At the HISS level, a Gd substitutional on Ta (GdTa) in 2H-tantalum diselenide (No. 194) (sublattice concentration 1/8) shows a net spin magnetisation per cell of 5.005 μ_B and a largest atomic spin magnetic moment of 7.042 μ_B. According to LDA, a neutral Mo antisite on the Se site (MoSe) (site 3 of 4) in a sheet of Mo3Se4Te4W (72 atoms/cell) has a net spin magnetisation per cell of 2 μ_B and a largest atomic spin magnetic moment of 1.436 μ_B. At the PBEsol level, the neutral N self-interstitial (N(i)) in AlGaIn4N6 (No. 143) (36 atoms/cell) shows a net spin magnetisation per cell of 1.074 μ_B and a largest atomic spin magnetic moment of 0.247 μ_B. According to PBEsol, a neutral Cl vacancy in Sr2ScO3Cl (P4/nmm) (28-atom cell) has a net spin magnetisation per cell of 1.004 μ_B and a largest atomic spin magnetic moment of 0.045 μ_B. At the PBEsol level, Ge substituting for B (site 2 of 2) in LiZnBO3 (P-1) (1 in 8) shows a net spin magnetisation per cell of 1 μ_B and a largest atomic spin magnetic moment of 0.127 μ_B. At the r2SCAN level, a neutral C vacancy defect (VC) in C2MnY (No. 194) (32 atoms/cell) (remark: doubtful) shows a net spin magnetisation per cell of 22.86 μ_B. According to PBEsol+SOC, a neutral B antisite on the N site (BN) (next to 1 B) in Al6BGaN8 (No. 216) (32 atoms/cell) has a net spin magnetisation per cell of 1.999 μ_B, a largest atomic spin magnetic moment of 0.571 μ_B and a magnitude of the largest atomic orbital magnetic moment of 0.000 μ_B. At the HSE03 level, a neutral Si vacancy defect (VSi) in Co2LaPSi (No. 107) (25 atoms/cell) shows a net spin magnetisation per cell of 12.46 μ_B and a largest atomic spin magnetic moment of 1.542 μ_B. At the LDA level, a neutral O interstitial in Rb2Mn3S4 (Ibam) (36-atom cell) (remark: not the ground state) shows a net spin magnetisation per cell of 58 μ_B and a largest atomic spin magnetic moment of 4.686 μ_B. At the PBEsol+D3(BJ) level, the neutral N self-interstitial (N(i)) in CaGa2N4Si (No. 121) (32 atoms/cell) shows a net spin magnetisation per cell of 1 μ_B and a largest atomic spin magnetic moment of 0.364 μ_B. According to r2SCAN, a Ge substitutional on P (GeP) in Mg3O14P2Pb3Te (No. 150) (sublattice concentration 1/4) has a net spin magnetisation per cell of 0.997 μ_B and a largest atomic spin magnetic moment of 0.093 μ_B. At the HISS level, a neutral Co antisite on the Y site (CoY) in Co4MnY (No. 216) (24 atoms/cell) (remark: doubtful) shows a net spin magnetisation per cell of 43.81 μ_B. At the PBEsol level, Zr substituting for In in chalcopyrite AgInS2 (I-42d) (12.5% Zr) (remark: doubtful) shows a net spin magnetisation per cell of 0.186 μ_B and a largest atomic spin magnetic moment of 0.067 μ_B. According to PBEsol, an In substitutional on Cd (InCd) (next to 3 S and 1 Te) in Cd3Mg3STe5 (No. 156) (sublattice concentration 1/12) (remark: doubtful: the moment doesn't fit the electron count, so bands are partly filled on this k-mesh) has a net spin magnetisation per cell of 0.556 μ_B and a largest atomic spin magnetic moment of 0.115 μ_B. According to LDA, S substituting for Ge in B20 RuGe (P213) (1 in 16) (remark: doubtful: a missing or small moment may come from starting with too little spin, or none) has a net spin magnetisation per cell of 0.004 μ_B and a largest atomic spin magnetic moment of 0.000 μ_B. According to PBEsol, a neutral O vacancy defect (VO) (site 2 of 4) in Ba2O9SrTi3 (No. 35) (30 atoms/cell) (remark: doubtful: the moment doesn't fit the electron count, so bands are partly filled on this k-mesh) has a net spin magnetisation per cell of 1.198 μ_B and a largest atomic spin magnetic moment of 0.086 μ_B. According to r2SCAN, a neutral P vacancy defect (VP) (site 6 of 8) in Al5In3P8 (No. 160) (48 atoms/cell) has a net spin magnetisation per cell of 1 μ_B and a largest atomic spin magnetic moment of 0.127 μ_B. According to HSE06, a Ni substitutional on Cu (NiCu) in CuIrMg2O6 (No. 146) (sublattice concentration 1/4) has a net spin magnetisation per cell of 1 μ_B and a largest atomic spin magnetic moment of 1.654 μ_B. According to LDA, an As substitutional on O (AsO) (site 6 of 7) in MoO7SeZn2 (No. 4) (sublattice concentration 1/28) has a net spin magnetisation per cell of 1 μ_B and a largest atomic spin magnetic moment of 0.720 μ_B. At the SCAN+rVV10 level, Au substituting for Cu in Ag3CuF8 (R-3m) (1 in 4) (remark: doubtful: the run may have ended in a false, metastable or unconverged electronic or spin state) shows a net spin magnetisation per cell of 0.000 μ_B and a largest atomic spin magnetic moment of 0.000 μ_B. At the PBEsol level, an Au substitutional on Pt (AuPt) in CoPt3 (No. 221) (sublattice concentration 1/24) (remark: doubtful) shows a net spin magnetisation per cell of 21.78 μ_B. According to PBEsol, a neutral As vacancy defect (VAs) (site 4 of 4) in As5Ga3In5P3 (No. 25) (32 atoms/cell) (remark: doubtful) has a net spin magnetisation per cell of 0.231 μ_B and a largest atomic spin magnetic moment of 0.022 μ_B. At the r2SCAN level, a neutral Cd antisite on the Cl site (CdCl) in CdCl6CsSc (No. 149) (27 atoms/cell) shows a net spin magnetisation per cell of 1 μ_B and a largest atomic spin magnetic moment of 0.182 μ_B. According to r2SCAN, a Ti substitutional on Zn (TiZn) in zinc aluminate spinel (sublattice concentration 1/8) has a net spin magnetisation per cell of 1.986 μ_B.